First-principles data

Formula; Case; Theory; Remark; ⁶⁷Zn quadrupole coupling constant (C_Q) [MHz]; Asymmetry parameter of the nuclear quadrupole interaction
InGaZnO4 with an amorphous structure; "Zn atom (bonded to 4 O; 3.38 Å from the defect) at an O vacancy holding two H (charge 0; as two H on metals; the missing O was bonded to 3 In and 1 Zn; nearest metals In at 2.1 Å, In at 2.3 Å, Zn at 2.3 Å, In at 2.4 Å and Zn at 2.9 Å)"; r2SCAN meta-GGA; "such values missed their lab check; a learned potential made the glass; includes a lasting rearrangement of the glass"; 21.6; 0.20